DFT results

Compound & System & Theory & Remark & Result \\
\hline
Si(001)-(2×1) slab with the remaining surface sites passivated by hydrogen & band of the Ge-Si stretch of SiH2 bonded to Cl and Ge (one mode per cell) at the reacting site after the step SiH2Cl2(g) → SiH2Cl* + Cl* (at neighbouring atoms of two dimers in one row (bare Ge and bare Ge)), lateral cell size 2.4 nm² & PBEsol & not checked against measurements; the product may have lower forms & out-of-plane IR intensity per cell 0.0 km/mol \\
α-cristobalite SiO2(101) with a single-silanol density of 4.9 nm⁻² & band of the rock of CH3 bonded to C (mixed with the bend of CH bonded to two C and Hf; the higher in wavenumber of 2 such; 3 modes per cell) at the reacting site after the step O-H* + Hf(MeCp)2Me(OMe) → O-Hf(MeCp)2(OMe)* + CH4, lateral cell size 1.6 nm² & PBEsol & not checked against measurements; the product may have lower forms; rough, from few k-points & I_IR per cell (in-plane, x + y) 67 km/mol \\